Simulation summary

Crystal & Case & Method & Remark & Result \\
\hline
CHNH* → CNH* + H* on Mo(111) & - & RPBE//rev-vdW-DF2 & - & activation energy from the adsorbed reactant 0.33 eV \\
elementary step Rh(CH2CHCH2)3* → Rh(CH2CHCH2)2* + CH2CHCH2* on Rh(111) at an O precoverage of 10.2 nm⁻² & A = 1.57 nm² & optB88-vdW//rev-vdW-DF2 & the same calculation in rev-vdW-DF2 missed its lab check on clean surfaces' barriers; the path may rise further; only an estimate, as no saddle converged & activation energy from the adsorbed reactant 0.13 eV \\
decomposition step of surface-bound cyclic C(CC)CHCHCCHCH to cyclic C(CC)CCHCCHCH plus adsorbed H on Ru(10-11) & - & RPBE//rev-vdW-DF2 & - & activation energy from the adsorbed reactant 0.84 eV \\
I loss from SiH2I2* to give SiH2I* and I* on the Si-terminated (10-11) facet of hexagonal-phase MoSi2 & - & r2SCAN+rVV10//rev-vdW-DF2 & the same calculation in rev-vdW-DF2 missed its lab check; the surface itself rearranges & activation energy from the adsorbed reactant 0.36 eV; saddle-point energy with respect to the gaseous reactant -0.27 eV \\
CH3CH(CH)NC(CH3)NCH(CH3)CH3* → CH3CH(CH3)NC(CH3)N* + CH3CHCH* on Al/Co-terminated CoAl(110) & - & r2SCAN+rVV10//rev-vdW-DF2 & the same calculation in rev-vdW-DF2 missed its lab check; the program warned about an electronic state; the slab's lower magnetic state isn't used & activation energy from the adsorbed reactant 0.90 eV \\
ring-opening reaction of cyclo[CCH(O)CH2CH2CCHCH2CH]* to adsorbed CCHCH2CHCCH2CH2CHO over Ir(111) & - & r2SCAN+rVV10//rev-vdW-DF2 & the same calculation in rev-vdW-DF2 missed its lab check & activation energy from the adsorbed reactant 0.88 eV \\
the reaction CH3CH2CH2CH* → CH3CH2CH2C* + H* on Co/Si-terminated CoSi(100) & - & r2SCAN+rVV10//rev-vdW-DF2 & the same calculation in rev-vdW-DF2 missed its lab check; the slab's lower magnetic state isn't used & activation energy from the adsorbed reactant 0.76 eV \\
reaction Al(dmap)Cl2* → Al(dmap)Cl* + Cl* on Al-terminated θ-CuAl2(001) & dmap: 1-dimethylamino-2-propoxide & optB88-vdW//rev-vdW-DF2 & the same calculation in rev-vdW-DF2 missed its lab check & activation energy from the adsorbed reactant 0.36 eV; saddle-point energy with respect to the gaseous reactant -1.61 eV \\
the reaction BCl* → B* + Cl* on Cu(111) & - & rev-vdW-DF2 & this method missed its lab check & activation energy from the adsorbed reactant 1.59 eV \\
H-elimination step SiH2N(C(CH3)(NCH3))(CH3)(ad) → SiHN(C(CH3)(NCH3))(CH3)(ad) + H(ad) on Ni(111) & - & optB88-vdW//rev-vdW-DF2 & the same calculation in rev-vdW-DF2 missed its lab check & activation energy from the adsorbed reactant 0.15 eV \\
the reaction CH3CH* → CH3C* + H* on Co/Si-terminated CoSi2(110) & - & r2SCAN+rVV10//rev-vdW-DF2 & the same calculation in rev-vdW-DF2 missed its lab check; a much lower path may exist & activation energy from the adsorbed reactant 1.41 eV \\
splitting of chemisorbed CH2CHCH2 into adsorbed CH2CCH2 and a hydrogen adatom on Si-terminated NiSi2(111) & - & optB88-vdW//rev-vdW-DF2 & the same calculation in rev-vdW-DF2 missed its lab check & activation energy from the adsorbed reactant 1.40 eV \\
the reaction RuH2(PF3)2* → RuH2(PF3)* + PF3* on Al-terminated RuAl(100) & - & optB88-vdW//rev-vdW-DF2 & the same calculation in rev-vdW-DF2 missed its lab check & activation energy from the adsorbed reactant 1.65 eV \\
SiBr2Cl2* dissociation into SiBr2Cl* and Cl* on the Si-terminated C49-TiSi2(021) surface (a < c < b) & - & RPBE//rev-vdW-DF2 & the reactant is unbound in this method, so this means little & activation energy from the adsorbed reactant 0.92 eV \\
*CH3CO → *CH3C + *O on the Ni/Si-terminated NiSi(111) facet & - & rev-vdW-DF2 & this method missed its lab check & activation energy from the adsorbed reactant 0.59 eV \\
reaction Ni(iPr-amd)* → Ni(CH3CH(CH2)NC(CH3)NCH(CH3)CH3)* + H* on Al/Ni-terminated NiAl(110) & iPr-amd: N,N'-diisopropylacetamidinate & rev-vdW-DF2 & this method missed its lab check; the barrier may be too low, as DFT didn't follow the whole path & activation energy from the adsorbed reactant 0.75 eV \\
the reaction BHCl* → BCl* + H* on W(110) & - & RPBE//rev-vdW-DF2 & - & activation energy from the adsorbed reactant 0.14 eV \\
reaction NbCp(CO)4* → NbCp(CO)3* + CO* on Si-terminated NbSi2(10-12) & - & optB88-vdW//rev-vdW-DF2 & the same calculation in rev-vdW-DF2 missed its lab check & activation energy from the adsorbed reactant 0.34 eV; saddle-point energy with respect to the gaseous reactant -1.16 eV \\
the reaction ScCl2* → ScCl* + Cl* on Al/Sc-terminated Al3Sc(111) & - & rev-vdW-DF2 & this method missed its lab check & activation energy from the adsorbed reactant 0.86 eV \\
process MoO2(NH3)Cl(a) → MoO2(HCl)(NH2)(a) on a β-Mo2N(001) slab terminated by Mo/N & - & RPBE//rev-vdW-DF2 & only an estimate, as no saddle converged & activation energy from the adsorbed reactant 1.48 eV \\